First-principles data

CH₂N(CH₂)NH₂ on the (111) surface of iridium
functional: RPBE//rev-vdW-DF2
remark: the same calculation in rev-vdW-DF2 missed its lab check
energy of formation from CH₄(g), NH₃(g) and H₂(g): 3.74 eV

reduced-density amorphous InGaZnO₄ (ρ = 5.24 g cm⁻³), Zn atom (bonded to 4 O at 1.94 to 2.06 Å) (the lower in coupling of 2 such), defect-free, quenched sample 4
functional: r2SCAN with semicore states
remark: such values missed their lab check; a learned potential made the glass
zinc-67 quadrupolar coupling C_Q: 11.9 MHz

reactant complex of the gas-phase ligand exchange CuI + SiH3N(CH3)2 → Cu(N(CH3)2) + SiH3I, singlet
functional: ωB97M-V//ωB97X-D3(BJ)
remark: not checked against measurements
ΔH(298 K) relative to separated reactants: -139.1 kJ mol⁻¹

amorphous In-Ga-Zn-O (In:Ga:Zn = 1:1:4), O atom (bonded to 1 In and 3 Zn; 3.23 Å from the defect) at interstitial H (charge +1; as a hydroxyl; nearest metals Zn at 2.3 Å, Ga at 2.5 Å, Zn at 2.5 Å, In at 2.6 Å and Zn at 2.9 Å)
functional: r2SCAN
remark: not checked against measurements; a learned potential made the glass; includes a lasting rearrangement of the glass; without the cell's charged background, about 0.2 eV higher per unit of positive charge; with the core hole its sign may differ
initial-state contribution to the O 1s binding energy shift from the average over O atoms in the defect-free film: 0.00 eV
ΔEB(O 1s, initial state) with respect to the same site in the defect-free cell: 0.39 eV

anatase (TiO₂), substitutional scandium impurity at the titanium site (ScTi)
functional: HSE06
remark: not checked against measurements
maximum stable charge state: 3 e
lowest thermodynamically stable charge state: -1 e

an extra In atom in porous organosilicate glass (SiCOH) with two methyl groups to three Si, mean over cells' lowest sites
functional: PBEsol on r2SCAN geometries
remark: not checked against measurements; the glass is a bond-switching model; inside a band
(+/2+) level relative to the valence band maximum: -0.80 eV

the gas-phase reaction Ta(NEt2)5 → TaH(NEt2)4 + EtN=CHMe
functional: transition-state theory on r2SCAN-D4//PBE0-D3(BJ)
remark: not checked against measurements
log10 of the high-pressure-limit rate constant in s⁻¹ at 200 °C: -3.9
log10 of the high-pressure-limit rate constant in s⁻¹ at 300 °C: -0.9
log10 of the high-pressure-limit rate constant in s⁻¹ at 400 °C: 1.3

vanadium incorporated in place of zirconium in a single 1T-ZrS₂ layer in vacuum
functional: HSE06
remark: a hybrid suits the metal reservoir poorly; not checked against measurements
formation energy when neutral (from bcc V and hcp Zr): 2.62 eV

amorphous-phase Ga₂O₃, O atom (bonded to 4 Ga; 3.22 Å from the defect) at an O vacancy (charge 0; the missing O was bonded to 3 Ga; nearest metals Ga at 1.6 Å, Ga at 1.6 Å, Ga at 1.9 Å, Ga at 3.4 Å and Ga at 3.5 Å)
functional: r2SCAN
remark: not checked against measurements; a learned potential made the glass; with the core hole its sign may differ
initial-state contribution to the O 1s binding energy shift from the average over O atoms in the defect-free film: 0.37 eV
ΔEB(O 1s, initial state) with respect to the same site in the defect-free cell: -0.09 eV

transition state of the gas-phase abstraction Si(CH3)3(N(CH3)2) + CH3 → Si(CH3)3(N(CH2)(CH3)) + CH4, doublet path
functional: ωB97X-D3(BJ)
breaking carbon–hydrogen bond distance: 1.27 Å
MBO of the breaking C–H bond: 0.61
d(C–H) of the forming bond: 1.47 Å
Mayer bond order of the forming C-H bond: 0.43

gas-phase reaction InH2(NEt2) → InH + HNEt2
functional: ωB97M(2)//PBE0-D3(BJ)
remark: not checked against measurements
molar enthalpy of reaction, Δ_rH_m, at 298 K: 21.8 kJ mol⁻¹

SiCl₂N(CH₃)₂ adspecies on the Si termination of tetragonal MoSi₂(112)
functional: rev-vdW-DF2
adsorbate net charge from Bader charge analysis: -0.51 e
ΔΦ upon adsorption (1 adsorbate per 1.24 nm²): -0.43 eV
wavenumber of the stiffest harmonic adsorbate mode: 3049 1/cm

a single Mo adatom on Ru(0001) with Cr in a quarter of its top layer
functional: transition-state theory on PBEsol
remark: not checked against measurements; the added element's arrangement is assumed
surface-diffusion hop rate per path, lowest-barrier direction, 25 °C: 3.9 s⁻¹
surface-diffusion hop rate per path, lowest-barrier direction, 100 °C: 970 s⁻¹
surface-diffusion hop rate per path, lowest-barrier direction, 250 °C: 520000 s⁻¹
surface-diffusion hop rate per path, lowest-barrier direction, 400 °C: 1.7e+07 s⁻¹

non-crystalline SiO₂ with 4.1 surface OH groups per square nanometer, reaction O-H* + Mo(C6H6)2 → O-Mo(C6H6)(C6H6·H)* at a full inhibitor layer of acetic acid (bound by AcOH + OH* → C2H3O2* + H2O; 3.4 per nm²), less one molecule per cell,, 1.45 nm² cell, gas at 10 Pa
functional: transition-state theory on rev-vdW-DF2//r2SCAN+rVV10
remark: not checked against measurements; a spectator ligand has slipped on or left its metal; a structure isn't fully relaxed; an unconfirmed saddle; one patch of a glass that a learned potential made; the product can fall back, so it assumes a further step that takes 1 s; the slab has a lower form; with estimated vibrations
log₁₀ of the net reaction rate per surface site (s⁻¹) at 150 °C, side reactions ignored: -21.2
log₁₀ of the net reaction rate per surface site (s⁻¹) at 250 °C, side reactions ignored: -19.8
log₁₀ of the net reaction rate per surface site (s⁻¹) at 350 °C, side reactions ignored: -18.9

3-atom Ti cluster on the W(110) surface, lowest flat-lying form
functional: r2SCAN+rVV10
shortest Ti-Ti bond length in the cluster: 2.80 Å
distance to the nearest surface W atom: 2.56 Å
qB(cluster): 2.17 e
ms of the cluster (Hirshfeld, net): 2.3 μ_B
adhesion energy from a single-point free-cluster reference at the supported geometry (positive if bound): 12.75 eV

zinc-blende BP, substitutional molybdenum impurity at the boron site (MoB), charge -1
functional: r2SCAN
direction-independent on-site spring constant k of molybdenum: 29.7 eV/Å²

neutral He atom interacting with a neutral Ni atom in vacuum, lowest electronic state found, positive if the Ni end is positive
functional: scalar-relativistic r2SCAN
net electric dipole at a pair distance of 0.6 Å: 2.11 D
net electric dipole at a pair distance of 0.7 Å: 1.99 D
net electric dipole at a pair distance of 0.8 Å: 1.77 D
net electric dipole at a pair distance of 0.9 Å: 1.51 D
net electric dipole at a pair distance of 1 Å: 1.23 D
net electric dipole at a pair distance of 1.1 Å: 0.96 D

bare (1̄11) surface of the monoclinic polymorph of ZrO₂, ordered monolayer of the carboxylic acid C9H18O2 (R-COOH → RCOO* + H*, R = octyl, H* on a surface anion), 4.51 molecules per nm², 2 per cell
functional: optB88-vdW on rev-vdW-DF2 geometries
remark: this kind of calculation missed its lab check; such changes were mostly too negative
WF shift vs. uncoated substrate (flat-band vacuum-level step): -1.34 eV

rutile TiO2, (100) film strained 50% of the way to the lattice of RhO2, space group Pnn2, the ideal rutile cell's axes, single domain at 0 K and fixed strain
functional: r2SCAN+rVV10 with PBEsol's Born charges and ε∞
remark: this method missed its lab check; functionals disagree on whether it's polar; the cell is polar, so this may be a frozen ferroelectric's response; undoped rutile TiO2 comes out much too soft
ΔD/(ε0 ΔE) normal to the film between E = ±1 MV/cm: 292
out-of-plane induced polarization at 1 MV/cm: 25.76 μC/cm2
volumetric energy storage density (ESD) at 1 MV/cm applied across the film thickness: 10.06 J/cm³

*MoI₂ + *H → *MoI + *HI on Mo(110)
functional: r2SCAN+rVV10//rev-vdW-DF2
remark: the same calculation in rev-vdW-DF2 missed its lab check; a bond is so stretched that an adsorbate may be little more than its pieces; no saddle, and the path may rise further; the top lies below the separated reactants or products
forward barrier on the proposed reaction coordinate, measured from the reactants adsorbed apart from each other: 1.84 eV

NH₂/NH-terminated β-Si₃N₄(0001) (6.0 NH₂ nm⁻², 6.0 NH nm⁻²), band of the Si-N stretch of NH2 bonded to Hf and Si (mixed with the motion of the slab's own bonds; 4 modes per cell) at the reacting site after the step N-H* + Hf(OMe)4 → N-Hf(OMe)3* + MeOH, 1.5 nm² cell
functional: r2SCAN+rVV10
remark: such values missed their lab check in r2SCAN+rVV10; the product may have lower forms
intensity-weighted band centre (harmonic): 822 1/cm
harmonic band position after H → D exchange: 801 1/cm

neutral Ne atom interacting with a neutral Ca atom in vacuum, lowest electronic state found, relative to the separate atoms
functional: scalar-relativistic LDA
remark: not checked against measurements
interaction energy ΔE_int at 0.9 Å: 69.02 eV
interaction energy ΔE_int at 1 Å: 47.30 eV
interaction energy ΔE_int at 1.1 Å: 32.50 eV
interaction energy ΔE_int at 1.2 Å: 21.90 eV
interaction energy ΔE_int at 1.3 Å: 14.42 eV
interaction energy ΔE_int at 1.4 Å: 9.321 eV

wurtzite AlN with Ca on 4.17% of the cation sites and Hf on 4.17% of the cation sites, stress-free, one quasi-random Al44Ca2Hf2N48 cell
functional: HSE06
remark: not checked against measurements
lattice parameter a: 3.156 Å
c lattice parameter: 5.002 Å

vacancy-compensated Sb-doped Pca2₁ ZrO₂, Sb on 6.25% of cation sites and vacancies on 1.56% of O sites, stress-free, one quasi-random Zr30Sb2O63 cell
functional: r2SCAN+rVV10
volume/cation: 34.23 Å^3
average anion off-centring along the polar direction, relative to the fluorite sites: 0.273 Å